1. monoclinic NaAlSi2N4 (P2_1): r2SCAN meta-GGA E_f -1.18 eV atom⁻¹
2. tetragonal Cs2(N3)Br (P4/mmm): r2SCAN+rVV10 E_f -0.83 eV atom⁻¹
3. HfZrI4 (P21/m): HSE06 hybrid DFT E_f -0.95 eV atom⁻¹
4. orthorhombic MnNi2P (Cmcm): r2SCAN+rVV10 E_f -0.48 eV atom⁻¹